Simulation summary

According to r2SCAN+U, Cl26 Mn12 Ni1 [P-3] has a density of 3.05 g/cm³ and an energy above the lowest-energy combination of other phases of 18 meV per atom.
At the PET-MAD, anharmonic (SCPH), static frequency at 300 K, on a structure that the potential relaxed and DFT didn't level, CaSn [Cmcm] (temperature: 300) shows a lowest static optical phonon frequency at Γ (SCPH, ML potential, 300 K) of 50 cm⁻¹.